First-principles data

With r²SCAN, we obtain for Hf at the Al position (Hf_{Al}) in ordered AlSb0.125As0.875 (space group #216) (an ordered alloy, on the 16e site with 4 As neighbours at a mean 2.48 Å) a N_unpaired (q = +1) of 0.0 and a N_unpaired (q = 0) of 1. Calculations on B on As's site in InAl3As4 (space group P-43m) (an ordered alloy) with r²SCAN (remark: the spin is unsure) yield a N_unpaired (q = -1) of 1, a N_unpaired (q = -2) of 0.0 and a B site-projected magnetic moment inside the PAW augmentation sphere, defect charge -1 of 0.19 μ_B.